At the SG4 level, VPd14Ga (P4/mmm) shows a density of states within about 0.4 eV of the Fermi level of 1.165 states/eV per atom.